Computed values

At the HSE06 level, the (11-20) surface of rhombohedral NaCd4P3 [R-3m] (8.6 Å thin film) shows a VBM depth below vacuum of 5.0 eV.
At the r2SCAN-L level, a (0001) film of AcAt3 (about 12 Å thick, with Br for the outermost At) shows a VBM depth below vacuum of 5.2 eV.
At the optB88-vdW level, the (010) surface of orthorhombic GaAl2As3 [Pmn21] (12.1 Å thin film) shows a VBM depth below vacuum of 5.3 eV.
At the r²SCAN level, the (110) surface of cubic K2YO6I [Fm-3m] (5.8 Å thin film) shows a VBM depth below vacuum of 5.9 eV.
According to r²SCAN, the (010) surface of monoclinic BiTeS [C2/m] (4.3 Å thin film) has a VBM depth below vacuum of 4.6 eV.
At the SCAN level, the (11-20) surface of trigonal BeZn2Te3 [P3m1] (8.4 Å thin film) shows a VBM depth below vacuum of 5.5 eV.
At the LDA level, an ultrathin sheet of Bi2SbGaTe6 shows a VBM depth below vacuum of 5.3 eV.
At the r²SCAN level, the (010) surface of wolframite-type ScNbO4 [P2/c] (5.7 Å film) shows a VBM depth below vacuum of 8.1 eV.
At the GAM level, the (001) surface of tetragonal InSb [P42/mnm] (11.6 Å thin film) shows a VBM depth below vacuum of 4.4 eV. As measured, InSb (F-43m) has an ionisation energy of 4.8 eV (photoemission threshold).
At the PBEsol level, the (100) surface of tetragonal CdZn4S4Se [I-4m2] (7.8 Å thin film) shows a VBM depth below vacuum of 5.9 eV.
According to AM05, the (100) surface of Sr4BiTe2Br [I4/mmm] (13.2 Å film) has a VBM depth below vacuum of 3.4 eV.
At the r²SCAN level, the (100) surface of tetragonal Ag2HgSiSe4 [I-42m] (11.7 Å thin film) shows a VBM depth below vacuum of 6.1 eV.
According to LDA, the (010) surface of Mg2Cd2S3Se [Cm] (6.2 Å film) has a VBM depth below vacuum of 6.1 eV.
At the PBEsol level, the (100) surface of tetragonal SrCuSeF [P4/nmm] (4.0 Å thin film) shows a VBM depth below vacuum of 3.8 eV.
According to AM05, the (101) surface of tetragonal CsHS [I4/m] (6.0 Å thin film) has a VBM depth below vacuum of 4.0 eV.
According to HSE06, a Br atom occupying an I lattice site in a sheet of CdI2 (1/24 substitution) has a VBM depth below vacuum of 7.0 eV.
According to HSE12s, the (010) surface of monoclinic CaNb2O6 [C2/m] (7.6 Å thin film) has a VBM depth below vacuum of 7.9 eV.
According to PBEsol, the (010) surface of monoclinic LaY3S6 [P21/m] (4.0 Å thin film) has a VBM depth below vacuum of 6.1 eV.
At the LDA level, an ultrathin sheet of monoclinic Sb6STe8 [Cm] (number of layers: 2) (remark: doubtful) shows a VBM depth below vacuum of 5.3 eV.
At the TASK level, an ultrathin sheet of orthorhombic W2SeTe3 [Pmc21] (1-layer) (remark: doubtful) shows a VBM depth below vacuum of 4.5 eV.
According to PBEsol, the (010) surface of orthorhombic Li2ZnGeO4 [Pmn21] (11.0 Å thin film) has a VBM depth below vacuum of 6.2 eV.
At the PBEsol level, the (010) surface of monoclinic In3Ga2AsSb4 [Cm] (8.9 Å thin film) shows a VBM depth below vacuum of 4.6 eV.
According to LDA, an ultrathin sheet of monoclinic Pt2Se3Te [P2/m] (1-layer) has a VBM depth below vacuum of 5.4 eV.
According to r2SCAN+D3(BJ), the (001) surface of monoclinic SnGeO4 [C2/m] (14.8 Å thin film) has a VBM depth below vacuum of 8.6 eV.
According to LDA, the (100) surface of triclinic RbICl [P-1] (9.1 Å thin film) has a VBM depth below vacuum of 5.5 eV.
According to HSE06, the (101) surface of tetragonal Tl2PtCl4Br2 [I4/mmm] (11.4 Å thin film) has a VBM depth below vacuum of 7.4 eV.
According to PBEsol, the (100) surface of tetragonal MgAg2GeS4 [I-4] (11.3 Å thin film) has a VBM depth below vacuum of 6.1 eV.
According to LDA, the (101) surface of paratellurite (TeO2) (4.1 Å thin film) has a VBM depth below vacuum of 6.1 eV.
According to BEEF-vdW, the (100) surface of tetragonal BaGaAlTe4 [P4/nbm] (4.2 Å thin film) has a VBM depth below vacuum of 5.4 eV.
According to HSE03, an ultrathin sheet of trigonal NbCoTe2 [P3m1] (number of layers: 2) (remark: doubtful: the run may have ended in a false, metastable or unconverged electronic or spin state) has a VBM depth below vacuum of 5.3 eV.
At the PBEsol level, an ultrathin sheet of monoclinic CaOBr [C2/m] (1-layer) shows a VBM depth below vacuum of 7.4 eV.
According to SCAN+rVV10, an ultrathin sheet of trigonal Mg2Al2S3Te2 [P-3m1] (number of layers: 2) has a VBM depth below vacuum of 5.5 eV.